First-principles data

Calculations on KTlPuBr6 (space group P-31c) with r2SCAN+U yield a field gradient Vzz (Br) of 13.6 ×10²¹ V/m², a field gradient's asymmetry (Br) of 0.40, a quadrupole coupling size (Br) of 101 MHz and a highest NQR line (Br) of 52.0 MHz.